[DFT-r2SCAN] Ni1 Si1 Zr1 (Pnma, #62), (201) face, spin-unpolarized: γ_surf = 2.33 J/m^2
[DFT-r2SCAN] Ge4 Ni1 (Cmmm, #65), spin-unpolarized: V/N = 17.0 Å3/atom
[r2SCAN+U] Fe3 O6 W1 (Pa3̄, #205): enthalpy of formation = -1.77 eV per atom
[PBEsol+DMFT at 600 K with U = 5 eV and a fixed double counting, paramagnetic] B1 Ni2 Pd6 (Fm3̄m, #225), u: 5.0, double counting: fixed, bands: pbesol, kelvin: 600: energy gap from paramagnetic DMFT = 0.0 eV, correlation-induced mass enhancement calculated with DMFT = 2.30, Sommerfeld parameter γ per f.u. in dynamical mean-field theory (DMFT) = 60.5 mJ/(mol K²), largest long-lived local moment along one axis in paramagnetic DMFT = 0.70 μ_B, largest instantaneous local magnetic moment along one axis from DMFT = 1.11 μ_B
[DFT-HSE06] Mn5 O8 (R3̄, #148): theoretical minimum vertical gap between the valence and conduction bands = 2.43 eV, calculated density = 4.88 g/cm3; vs measured: Mn5 O8 (phase not stated): density = 4.85 g/cm³ (293 K)
[r2SCAN+U] Fe1 O5 Si1 V1 (P4₁22, #91): V/N = 11.2 Å3/atom
[r2SCAN+rVV10] Cu5 In1 Se4 (P6₃/mmc, #194): enthalpy of formation = -0.20 eV per atom
[r2SCAN+U] Ba1 Ni1 O4 Y1 (P1̄, #2): theoretical band gap Eg = 0.48 eV
[r2SCAN+U] Cu3 Fe1 Ga2 O9 Rh2 (P6̄m2, #187): energy lowering from the most stable collinear to a spiral spin structure = 20.6 meV per magnetic atom, magnitude of the spin-spiral wave vector q = 779 ° per nm, spin-spiral wavelength λ = 5 Å, departure from collinearity between the closest mutually rotated neighbouring moments in the spiral = 60 °
[DFT-r2SCAN] RbInGeCl6 (P21/c): magnetic moment per atom = 0.00 μB per atom
[r2SCAN+rVV10] Al2 F8 O2 (C2, #5): V/N = 12.7 Å3/atom
[r2SCANh] rutile-type FeO₂: theoretical band gap Eg = 2.15 eV
[r2SCAN+rVV10] CrNb3Se8 (R3m): largest atom-resolved magnetic moment = 2.60 μ_B, spontaneous magnetization = 0.00 T, absolute spin polarisation at the Fermi level = 0.00 %, energy of the lowest non-ferromagnetic order relative to the ferromagnetic state = -22 meV per magnetic atom
[r2SCAN+U] CuRu2O6 (Pbcn): bulk modulus K = 159 GPa
[DFT-r2SCAN] BaCo2AsP (I4mm): G = 47 GPa, Young's modulus = 118 GPa
[DFT-r2SCAN] Al1 Fe2 Mn1 (I4/mmm, #139), (100) face: γ_surf = 1.94 J/m^2